Calculated properties

rev-vdW-DF2 gives 1,3-cyclohexadiene on CH3-precovered Ru(0001), 5.9 CH3 per nm² (1.02 nm² cell, chd: 1,3-cyclohexadiene) a shortest bond from adsorbate C to surface Ru of 2.18 Å, a shortest bond from adsorbate H to surface Ru of 1.91 Å, a longest C-C bond length within the adsorbate of 1.52 Å and a C-H bond length within the adsorbate of 1.15 Å.
rev-vdW-DF2 gives cyclo[C(CC)CCHCHCH]* on Al/Ru-terminated RuAl(110) a shortest bond from adsorbate C to surface Ru of 1.92 Å, a shortest bond from adsorbate C to surface Al of 2.15 Å and a longest C-C bond length within the adsorbate of 1.50 Å.